γ′-Pt3Al, (001) biaxial strain, ε∥ = +1.6%, ε⊥ = 0 / r²SCAN / mean nearest-neighbour distance: 2.773 angstrom / d_min(Al–first shell): 2.773 angstrom / longest center-to-vertex distance in the Al coordination polyhedron: 2.795 angstrom
Ga3AlO6 (Cm), +4.5% shear strain between [100] and [010] / GGA-PBE / mean nearest-neighbour distance: 1.877 angstrom / d_min(Al–first shell): 1.888 angstrom / longest center-to-vertex distance in the Al coordination polyhedron: 2.063 angstrom
Al2AsBi (P3m1, no. 156), lattice parameters set to Al2AsSb values / GGA-PBEsol / mean nearest-neighbour distance: 2.506 angstrom / average Bi-site bond length (4 nearest neighbors): 2.648 angstrom
MoWS4 (C2/m), +1% biaxial strain in the (100) plane, other dimensions held / PBE+D3(BJ) / mean nearest-neighbour distance: 2.408 angstrom / d_min(S–first shell): 2.405 angstrom / longest center-to-vertex distance in the S coordination polyhedron: 2.414 angstrom
CdHgZnSe3 (Imm2), on the lattice of CdHgZnS3 / LDA / mean nearest-neighbour distance: 2.410 angstrom / average Se-site bond length (4 nearest neighbors): 2.443 angstrom
Hf2ZrSiO8 (Pmm2), on the lattice of Hf2ZrTiO8 / GGA-PBEsol / mean nearest-neighbour distance: 2.000 angstrom / average Si-site bond length (4 nearest neighbors): 1.939 angstrom
Ta2O5 (Pmm2), +3% uniaxial strain along [010], other dimensions held / GGA-PBEsol / mean nearest-neighbour distance: 1.942 angstrom / d_min(O–first shell): 1.921 angstrom / longest center-to-vertex distance in the O coordination polyhedron: 2.163 angstrom
SnSi3 (Fmm2), +3.6% shear strain between [100] and [001] / GGA-PBEsol / mean nearest-neighbour distance: 2.411 angstrom / d_min(Sn–first shell): 2.536 angstrom / longest center-to-vertex distance in the Sn coordination polyhedron: 2.620 angstrom
Ti2ZrS3Se3 (P3m1), +4.5% uniaxial strain along [1-100], other dimensions held / rev-vdW-DF2 / mean nearest-neighbour distance: 2.537 angstrom / d_min(Zr–first shell): 2.663 angstrom / longest center-to-vertex distance in the Zr coordination polyhedron: 2.687 angstrom
LiAgC12 (P6/mmm, no. 191), lattice parameters set to LiZnC12 values / GGA-PBE / mean nearest-neighbour distance: 1.700 angstrom / average Ag-site bond length (18 nearest neighbors): 4.249 angstrom
Al2AsSb (Pmn21) / GGA-PBEsol (remark: doubtful) / mean nearest-neighbour distance: 2.510 angstrom / lattice constant b: 8.400 angstrom
ReO3-type WO3, uniaxially strained by +3% along [111], zero transverse strain / GGA-PBE / mean nearest-neighbour distance: 1.931 angstrom / d_min(O–first shell): 1.931 angstrom / longest center-to-vertex distance in the O coordination polyhedron: 1.931 angstrom